Within SOGGA, Ga7LiNb10 [Cm] (distant dopant pair) (remark: doubtful: it includes the strain energy of another functional's geometry) is found to have an energy change ΔE on forming the pair from isolated defects of -1.001 eV. Ga8MgNi6 [R-3] was studied in DFT-PBEsol, where its E_f equals -0.42 eV atom⁻¹. A Bi-on-Ca substitution (Bi_Ca) in CaCuSb [P63/mmc] (1 in every 8 substituted) was studied in DFT-PBEsol, where its density of states N(E) averaged over approximately E_F ± 0.4 eV equals 0.254 states/eV per atom. VW [Pm-3m] was studied in DFT (LDA), where its density of states N(E) averaged over approximately E_F ± 0.4 eV equals 0.895 states/eV per atom. Within DFT-PBEsol, a Sb-on-As substitution (Sb_As) in AsBr2Ca3Cl [P4/mmm] (1 in every 4 substituted) is found to have a computed largest gap near E_F of 1.494 eV and a computed ε(lowest unoccupied) − ε(highest occupied) of 1.494 eV. Within DFT-r2SCAN, a neutral N-on-C antisite (N_C) in CN2Nb3 [Cmc21] (24-atom cell, chemical potentials of the pure elements) is found to have a formation enthalpy of -1.40 eV. Within AM05, a neutral B interstitial in ScHfN2 [P63/mmc] (32-atom cell) is found to have a density of states N(E) averaged over approximately E_F ± 0.4 eV of 0.237 states/eV per atom. Within DFT-PBEsol, Sn substituting for Sc in YScAl2N4 [P2/m] (1 in 4) is found to have an energy of substitution of 5.18 eV. Within rSCAN, the (11-20) GaN2Y surface [P3m1] (5.3 Å thick film) (remark: doubtful: it includes the strain energy of another functional's geometry) is found to have a surface energy of 1.07 J/m². the (10-10) MgRh2 surface [P63/mmc] (8.8 Å thick film) was studied in HSE12 (remark: doubtful: it includes the strain energy of another functional's geometry), where its surface energy equals 1.66 J/m². Within DFT (LDA), a neutral S vacancy in Pb2STe [P-1] (32-atom cell) is found to have a computed largest gap near E_F of 0.318 eV and a computed ε(lowest unoccupied) − ε(highest occupied) of 0.252 eV. Nb2S3Se3Ta2 [Pm] was studied in DFT-r2SCAN, where its transverse wave speed c_T in a polycrystalline solid equals 2.496 km/s and its Debye characteristic temperature from elastic data equals 307.1 K.